DFT results

Crystal & Case & Functional & Remark & Result \\
\hline
gaseous dichlorobis(cyclopentadienyl)titanium (TiCp2Cl2) & Ti atom (bonded to 2 Cl and 10 C), isolated molecule & RPBE ΔSCF on r2SCAN+rVV10 geometries & less sure for a transition metal in a compound & Ti 2p3/2 binding energy shift relative to Ti bonded to 4 Cl in gas-phase TiCl$_4$ -2.41 eV \\
low-cristobalite SiO$_2$(101) carrying 4.9 single (Q³) SiOH groups per 100 Å² & reaction O-AlMe2* + OH → O-AlMe(OH)* + Me (ligand's substitution by a radical; following O-H* + AlMe3 → O-AlMe2* + CH4; the grafted Al is bonded to one O and one OH of the surface), A$_{cell}$ = 1.63 nm² & r2SCAN+rVV10 & - & post-reaction bond distance R(Al-O) of the newly formed bond 1.75 Å \\
gaseous HfF4(py)⁻ & doublet, anion of: tetrafluoro(pyridine)hafnium & ωB97X-D3(BJ) & - & largest fluorine–hafnium–nitrogen bond angle 121 deg \\
unimolecular gas-phase decomposition of BF$_2$(OH) to BF$_2$ + OH & - & ωB97M-V//ωB97X-D3(BJ) & not checked against measurements & bond dissociation energy at 0 K 6.48 eV \\
underdense amorphous InGaZnO$_4$ of density 4.75 g/cm³ & O atom (bonded to 1 Ga and 2 Zn; 3.62 Å from the defect) at an O vacancy (charge +2; the missing O was bonded to 1 In and 2 Ga; nearest metals In at 2.5 Å, Ga at 2.6 Å, Ga at 2.8 Å, Zn at 3.3 Å and Zn at 3.3 Å) & LAK on r2SCAN geometries & such values missed their lab check; a learned potential made the glass & electric quadrupole coupling constant C_Q of the O-17 nucleus 4.96 MHz \\
GaAs (F-43m) with Ge on 3.12% of the As sites (6.9×10²⁰ cm⁻³) & periodic array of neutral dopants, at the undoped r2SCAN lattice, no spin-orbit coupling & TASK on r2SCAN geometries & not checked against measurements & undoped-host L-valley offset E$_L$ − E$_c$ 0.337 eV; Δ(E$_L$ − E$_c$) of the L conduction valley on doping -0.009 eV \\
LaF$_3$(0001) surface & reaction La(CH3)* + 2 F* → La vacancy + LaF2(CH3)(g) at a top La atom (originally bonded to 9 F), 1.33 nm² slab cell & r2SCAN+rVV10 & not checked against measurements & E$_{des}$(etch product) 6.13 eV \\
bare Mo(110) substrate & ordered monolayer of the sulfonic acid C4H10O3S (R-SO3H → RSO3* + ½ H2, R = butyl), 1-molecule cell, 3.58 molecules/nm² & rev-vdW-DF2 & not checked against measurements & SAM formation energy per molecule vs the unfunctionalized surface and gas-phase precursor (negative if exothermic) -2.73 eV; ΔE$_{rxn}$ per unit area (vs uncoated surface + gas, negative if exothermic) -9.8 eV/nm²; work function of the unfunctionalized surface 4.86 eV \\
the reaction SiF2I* → SiFI* + F* on Ni/Si-terminated NiSi(111) & - & optB88-vdW//rev-vdW-DF2 & not checked against measurements; the surface itself rearranges; an adsorbate has partly split & reaction energy at infinite separation of the adsorbed species -0.38 eV \\
shorted capacitor of wurtzite Al0.67Sc0.33N (0001) on Ti-ended TiN(111) and under Al(111) & 8 cation planes thick, ordered alloy with zigzag chains of the rarer cation, rock-salt TiN and fcc Al strained to fit the film, abrupt single-domain model, polarized toward the top interface & r2SCAN+rVV10 & not checked against measurements; the bottom electrode is strained by up to 5.6% & ratio of the out-of-plane polarization in the middle of the film to that of the bulk 102 % \\
reaction Ir(EtCp)(cod)* → Ir(cyclo[CCH2CH2CHCHCH2CH2CH])(EtCp)* + H* on Ir(111) precovered with 0.6 (EtCp) per nm² & 1.61 nm² cell, cod: 1,5-cyclooctadiene & harmonic transition-state theory on optB88-vdW//rev-vdW-DF2 & the same calculation in rev-vdW-DF2 missed its lab check on clean surfaces' barriers; any barrier to entering the layer is left out; may be too fast, as any rise to the separated fragments isn't counted & log10(reaction probability per collision from the gas) at 300 °C, site blocking by the layer ignored 0.0 \\
gas-phase dissociative electron attachment e⁻ + ZnEt(CF3) → Zn(CF3) + C2H5⁻ & - & ωB97M-V//ωB97X-D3(BJ) & not checked against measurements & minimum energy thermochemically required for the reaction at 0 K 3.16 eV \\
bare monoclinic ZrO2(-111) & ordered monolayer of the amine C8H19N (R-NH2 → RNH2*, R = octyl), 4.51 molecules per nm², 2 per cell & BEEF-vdW on rev-vdW-DF2 geometries & this kind of calculation missed its lab check; such changes were mostly too negative & ΔΦ (vacuum level shift, no band bending) -2.44 eV \\
monoclinic gallium oxide & Te incorporated on the O sublattice, at the O site with 3 Ga neighbors (average distance 1.91 Å), spin moment 1 μB in the +1 charge state and 0 μB in the 0 charge state & DD-r2SCAN & one charge is never the lowest (negative U) & E(0/+1) - E$_{VBM}$ 2.76 eV; E$_{CBM}$ - E(0/+1) 2.78 eV \\
SiF adsorbed on Si-terminated tetragonal WSi2(112) & - & optB88-vdW//rev-vdW-DF2 & the same calculation in rev-vdW-DF2 missed its lab check; the surface itself rearranges & ΔE$_{form}$ with HF, SiH$_4$ and H$_2$ gases as the energy reference -1.18 eV \\
Ir(C$_2$H$_4$)(CO)$_3$ on the mixed aluminum/iridium-terminated IrAl (110) surface & - & rev-vdW-DF2 & - & nearest surface Al distance from adsorbate Ir 2.53 Å; shortest bond between an Ir atom of the adsorbate and an Ir atom of the surface 2.88 Å; nearest surface Ir distance from adsorbate C 2.01 Å; maximum Ir-C bond length within the adsorbate 2.27 Å; d_C–C of the adsorbed species 1.41 Å; maximum C-O bond length within the adsorbate 1.18 Å \\